{"formula": "diamond cubic Si", "sg": "Fd-3m", "case": "interstitial C next to interstitial H, charge 0, spin 1/2, about C1 symmetry, nucleus: Si with 1 C at 1.89 Å and 3 Si at 2.32 to 2.43 Å, 3.15 Å from the atom with the most spin", "xc": "DD-PBE0 on HSE06 geometries", "remark": "the isotropic part lacks core polarization", "isotropic ²⁹Si hyperfine coupling a [MHz]": -53.8, "axial ²⁹Si hyperfine coupling b (A∥ = a + 2b) [MHz]": -1.48}